Computed values

PBEsol ΔSCF on HSE06 geometries gives a Hf atom (bonded to 5 O at 2.03 to 2.31 Å; 2.1 Å from the defect's centre; 2.8 Å into the amorphous HfO2 from the interface) at an O vacancy (charge -1; spin moment 1 μB; 1.7 Å into the amorphous HfO2 from the interface) in a stack of a-HfO2/a-Al2O3 stack (remark: atoms' shifts narrowly missed their lab check; one small model of the interface; includes a wider rearrangement of the stack; the frozen core made Hf's shifts 21% too large in test molecules) an initial-state contribution to the Hf 4f core-level shift relative to the mean line position inside defect-free amorphous HfO2 of -0.30 eV and a core-hole screening part of the hafnium 4f XPS peak shift from the mean position inside the defect-free amorphous HfO2 layer of -0.63 eV.